Simulation summary

| formula | symmetry | method | result |
|---|---|---|---|
| SrPt5Au7 | Imm2 | r²SCAN | calculated band gap with spin-orbit coupling 0.00 eV |
| NaMgF3 | Pm-3m | r²SCAN | field gradient Vzz (Na) 0.00 ×10²¹ V/m²; field gradient Vzz (Mg) 0.00 ×10²¹ V/m²; field gradient Vzz (F) 2.91 ×10²¹ V/m²; field gradient's asymmetry (F) 0.00 |
| ScMgTlTe$_3$ | P2$_1$/m | r²SCAN+rVV10 | mean Bader basin volume (Tl) 32.5 Å³; mean Bader basin volume (Mg) 6.8 Å³; mean Bader basin volume (Sc) 12.2 Å³; mean Bader basin volume (Te) 46.4 Å³ |
| Au$_2$YSrGe$_2$ | P-3m1 | r²SCAN | width of hyperbolic range 0.05 eV; mean interband ε2 from 800 to 2500 nm 28 |
| Ca$_4$H$_5$Si$_3$B$_5$O$_{20}$ | P1 | r²SCAN | electron density of states mass 0.54 m_e; effective density of conduction states at 300 K 1e+19 per cm³; distance to the next conduction band 0.75 eV; hole mass 9.8 m_e; hole density of states mass 8.7 m_e; effective density of valence states at 300 K 6.5e+20 per cm³ |
| PuCdRbBr$_6$ | P-31c | r²SCAN+rVV10 | sizes of spin moments (with spin-orbit coupling, Pu) 4.64 μB; net spin moment (with spin-orbit coupling) 4.86 μB per formula unit |
| TiNp$_3$K$_2$O$_{12}$ | R-3m | r²SCAN | volume 17 Å³/atom |
| PtLiKBr$_6$ | P312 | r²SCAN | r2SCAN gap without the coupling 1.83 eV |
| Fe$_5$Mn$_3$Ca$_5$Sr$_3$O$_{24}$ | P1 | r²SCAN+U | formation energy -2.3 eV/atom |
| CsCl-type PbSe | - | r²SCAN+rVV10 | electrons per atom (filled shells, Pb 6s) 1.9; band centre from the Fermi level (filled shells, Pb 6s) -7.60 eV; electrons per atom (filled shells, Pb 6p) 1.6; electrons per atom (filled shells, Se 4p) 4.6; band centre from the Fermi level (filled shells, Se 4p) -1.93 eV |
| HfPtMnO$_6$ | P4$_2$nm | r²SCAN+U | electrons per atom (filled shells, Mn 3d) 4.8; band centre from the valence band top (filled shells, Mn 3d) -4.66 eV; electrons per atom (filled shells, Pt 5d) 7.6; band centre from the valence band top (filled shells, Pt 5d) -3.95 eV; electrons per atom (filled shells, Hf 5d) 1.7; band centre from the valence band top (filled shells, Hf 5d) -4.34 eV |
| Al$_2$Ga$_3$Zn$_2$ | Immm | r²SCAN | states at the Fermi level 0.30 per eV per atom |
| AuSrTeO$_6$ | C2 | r²SCAN | electrons per atom (filled shells, O 2p) 5.0; band centre from the valence band top (filled shells, O 2p) -3.27 eV |
| ordered Mn$_2$Se$_{2.5}$S$_{0.5}$ | C2/m | r²SCAN | mean Bader basin volume (Mn) 11.0 Å³; mean Bader basin volume (Se) 28.7 Å³; mean Bader basin volume (S) 22.1 Å³ |
| InMnLaSe$_3$ | Cmcm | r²SCAN+rVV10 | mean Bader charge (La) 1.82 e; mean Bader charge (Mn) 1.01 e; mean Bader charge (In) 0.65 e; mean Bader charge (Se) -1.16 e |
| Co$_5$Zr | P6/mmm | r²SCAN | nearest neighbours (Co–Co) 2.38 Å; nearest neighbours (Zr–Co) 2.75 Å |